compound & space group & case & method & remark & result \\
\hline
Hf$_2$Ti & P-6m2 & (10-11) slab, slab: large & RPBE & - & Cl adsorption energy (RPBE) -2.40 eV; OH adsorption energy using the revised PBE functional of Hammer, Hansen and Nørskov -2.08 eV; RPBE adsorption energy of Cl relative to that of OH -0.32 eV \\
Mg$_2$VB$_5$ & R-3m & (0001) slab, slab: large & RPBE & - & Cl adsorption energy (RPBE) -1.62 eV; OH adsorption energy using the revised PBE functional of Hammer, Hansen and Nørskov -1.63 eV; RPBE adsorption energy of Cl relative to that of OH 0.02 eV \\
ZrZnAl$_2$ & P4/mmm & (111) slab & RPBE & - & Cl adsorption energy (RPBE) -1.39 eV; OH adsorption energy using the revised PBE functional of Hammer, Hansen and Nørskov -1.10 eV; RPBE adsorption energy of Cl relative to that of OH -0.29 eV \\
Ni$_4$Si$_3$B & Pm & (011) slab, slab: large & RPBE & - & Cl adsorption energy (RPBE) -1.28 eV; OH adsorption energy using the revised PBE functional of Hammer, Hansen and Nørskov -1.14 eV; RPBE adsorption energy of Cl relative to that of OH -0.14 eV \\
Ir$_{24}$Zn$_{24}$B & Pm & slab: large & RPBE & −1.49 eV on another face & Cl adsorption energy (RPBE) -0.83 eV \\
CuBe$_7$Zn$_4$ & R-3m & (10-14) slab & RPBE & - & Cl adsorption energy (RPBE) -1.85 eV; OH adsorption energy using the revised PBE functional of Hammer, Hansen and Nørskov -1.89 eV; RPBE adsorption energy of Cl relative to that of OH 0.04 eV \\
Mg$_2$Cu$_3$Ge & P6$_3$/mmc & (0001) slab & RPBE & - & Cl adsorption energy (RPBE) -1.19 eV; OH adsorption energy using the revised PBE functional of Hammer, Hansen and Nørskov -0.69 eV; RPBE adsorption energy of Cl relative to that of OH -0.50 eV \\
ReZn$_5$Al & Immm & (101) slab & RPBE & - & Cl adsorption energy (RPBE) -1.71 eV \\
TiAl2Ge & I-4m2 & (112) surface, slab: large & RPBE & relaxed again to a volume 9% larger than its try's & Cl adsorption energy (RPBE) -1.56 eV; OH adsorption energy using the revised PBE functional of Hammer, Hansen and Nørskov -1.25 eV; RPBE adsorption energy of Cl relative to that of OH -0.31 eV \\
Ti$_4$GaGe$_3$Sb$_3$Te & Pm & (10-1) slab & RPBE & - & Cl adsorption energy (RPBE) -1.78 eV \\
Mg$_{14}$CdPb & P-3m1 & (0001) slab & RPBE & - & Cl adsorption energy (RPBE) -1.57 eV; OH adsorption energy using the revised PBE functional of Hammer, Hansen and Nørskov -1.30 eV; RPBE adsorption energy of Cl relative to that of OH -0.27 eV \\
perovskite SrRhO$_3$ & Pnma & (100) slab & RPBE & - & Cl adsorption energy (RPBE) -0.22 eV \\
Hf$_2$Te & P4/nmm & (001) slab, slab: large & RPBE & - & Cl adsorption energy (RPBE) -0.30 eV \\
MgAu$_3$ & I4/mmm & (114) slab & RPBE & - & Cl adsorption energy (RPBE) -0.64 eV \\
Hf$_4$ReZn$_3$ & Pmmm & (010) slab & RPBE & - & Cl adsorption energy (RPBE) -2.10 eV; OH adsorption energy using the revised PBE functional of Hammer, Hansen and Nørskov -1.80 eV; RPBE adsorption energy of Cl relative to that of OH -0.30 eV \\
Ti$_5$Ag$_4$ & P4/nmm & (001) slab & RPBE & - & Cl adsorption energy (RPBE) -0.84 eV \\
Cu$_{28}$Be$_3$Ge$_5$ & Cm & (001) slab & RPBE & - & Cl adsorption energy (RPBE) -0.87 eV; OH adsorption energy using the revised PBE functional of Hammer, Hansen and Nørskov 0.14 eV; RPBE adsorption energy of Cl relative to that of OH -1.02 eV \\